Simulation summary

compound, space group, case, method, remark, result
RhPdZnAl, P4mm, -, r²SCAN, -, lattice constant a 3.021 Å; unit-cell parameter c 5.957 Å; D_calc 9.213 g/cm^3; average distance from each atom to its closest neighbor 2.582 Å; shortest interatomic distance 2.545 Å
LaYAl2, P4/mmm, "(110) surface, 10.3 Å film", PBEsol, -, DOS within ~0.2 eV of E_F 0.634 states/eV per atom
Ga8Te3Se4S, P1, "Bi_Se (site 3 of 4), 1 in 8", r2SCAN+D3(BJ), "doubtful: the moment doesn't fit the electron count, so bands are partly filled on this k-mesh", cell spin magnetic moment 0.534 μB; maximum local spin moment 0.132 μB
YMnRuC2, I-4m2, "V_Y^{0}, 25-atom cell", PBEsol, -, DOS within ~0.4 eV of E_F 0.639 states/eV per atom; electron spin polarization in an energy window around E_F -18.16 %; cell spin magnetic moment 3.878 μB; maximum local spin moment 0.864 μB